DFT results

When orthorhombic C2 Hf1 N4 Ti5 (space group Pmm2) is calculated with r2SCAN, the density of states N(E) averaged over approximately EF ± 0.4 eV is 0.346 states/eV per atom.